DFT results

crystal	space group	theory	net spin moment [μ_B/atom]
Mn2Ga2O5 (manganese gallium oxide)	P63/mmc, No. 194	r2SCAN+U	0.00